MnCu4In in F-43m, +2% uniaxial strain along [110]
functional: SCAN+rVV10
magnetic moment: 0.70 μ_B/atom

antiperovskite Er₃InN
functional: hybrid DFT (HSE06)
magnetic moment: 1.84 μ_B/atom

cubic VPd₂Al in Fm3̄m, no. 225
functional: hybrid DFT (HSE06)
remark: not the ground state
magnetic moment: 0.62 μ_B/atom

monoclinic CaFeOS in P2₁, no. 4
functional: DFT (r2SCAN)
magnetic moment: 0.00 μ_B/atom

rhombohedral CrAlCl₆ in R3̄, no. 148
functional: mBJ
magnetic moment: 0.38 μ_B/atom

cubic In₂MnZnF₆ in Fm3̄m, no. 225, +2% biaxial strain in the (110) plane
functional: hybrid DFT (HSE06)
magnetic moment: 0.50 μ_B/atom

hexagonal Fe₆BGe₂ in P6̄2m, no. 189
functional: DFT-LDA
magnetic moment: 1.36 μ_B/atom

LaTi2SnC in P4/mmm
functional: hybrid DFT (HSE06)
magnetic moment: 0.58 μ_B/atom

Mg3Mn3Se4Te2 in P3m1, on the lattice of Mg3Zn3Se4Te2
functional: AM05
magnetic moment: 1.24 μ_B/atom

anti-ThCr2Si2-type Gd₂BiO₂, -0.5% uniaxial strain along [001]
functional: BEEF-vdW
magnetic moment: 2.79 μ_B/atom

Ba2Cu2CoO2Se2 in I4/mmm
functional: hybrid DFT (HSE06)
magnetic moment: 0.33 μ_B/atom

Co3Ni in Pm-3m, at 3 GPa
functional: DFT (PBEsol)
magnetic moment: 1.38 μ_B/atom

tetragonal Mn₅NiSn₂N₂ in I4/mmm, no. 139
functional: hybrid DFT (HSE06)
remark: doubtful
magnetic moment: 1.82 μ_B/atom

rhombohedral CoTaO₃ in R3̄, no. 148
functional: DFT (PBEsol)
magnetic moment: 0.40 μ_B/atom

trigonal InMnGaF₆ in P312, no. 149, -3% biaxial strain in the (0001) plane
functional: hybrid DFT (HSE06)
magnetic moment: 0.56 μ_B/atom

orthorhombic MnCoPtAu in Pmmm, no. 47
functional: DFT (r2SCAN)
remark: not the ground state; doubtful: the run may have ended in a false, metastable or unconverged electronic or spin state
magnetic moment: 0.50 μ_B/atom

rhombohedral NaDyS₂ in R3̄m, no. 166
functional: PBEsol+SOC
magnetic moment: 1.23 μ_B/atom

trigonal MoSeTe in P3̄m1, no. 164, on the lattice of ZrSeTe
functional: rVV10
magnetic moment: 0.67 μ_B/atom

rhombohedral Sr₂FeCuO₆ in R3̄, no. 148
functional: hybrid DFT (HSE06)
magnetic moment: 0.50 μ_B/atom

B2 NiMn in Pm3̄m, no. 221
functional: r2SCAN+rVV10
magnetic moment: 2.39 μ_B/atom

CaCdVO4 in Cm
functional: DFT-LDA
magnetic moment: 0.14 μ_B/atom

tetragonal Co₂NiMgN in P4/mmm, no. 123
functional: SCAN
magnetic moment: 0.65 μ_B/atom

rhombohedral Ta₂VFe₃ in R3̄m, no. 166
functional: DFT (r2SCAN)
remark: doubtful
magnetic moment: 0.92 μ_B/atom

wolframite-type nickel molybdate, -3% biaxial strain in the (001) plane
functional: DFT (r2SCAN)
remark: not the ground state
magnetic moment: 0.33 μ_B/atom